Calculated properties

PET-MAD-S 1.6 (machine-learned potential) gives Nb4P4SeS3 (C2, No. 5) a formation enthalpy of -0.9 eV atom⁻¹.